Simulation summary

Calculations on Li2CuPO4 (space group Pmn2_1, #31) with DFT-HSE06 yield a theoretical minimum vertical gap between the valence and conduction bands of 3.95 eV.